## HfIrIn5 (No. 123)
HISS results
calculated energy gap: 0.00 eV

## Cd4HgZnTe6 (No. 156), uniaxial [0001] strain of +2%
mBEEF results
calculated energy gap: 0.48 eV